DFT results

Q: What does GGA-PBEsol give for the band of the symmetric Hf-N stretch of N bonded to two C and Hf (mixed with the rock of CH3 bonded to N; symmetric N-C stretch of CH3 bonded to N; one mode per cell) at the reacting site after the step Zn-O-H* + Hf(NMe2)4 → Zn-O-Hf(NMe2)3* + HNMe2 (earlier: ZnMe2 binds at O-H and loses Me as CH4, then H2O replaces the grafted group's Me with OH, releasing CH4) on α-cristobalite SiO₂(101) slab bearing 4.9 single silanols (≡Si-OH) per square nanometer of surface (1.6 nm² per periodic cell) (remark: not checked against measurements; the product may have lower forms; rough, from few k-points)?
A: The infrared intensity (per cell, summed over both in-plane directions) is 6.4 km/mol.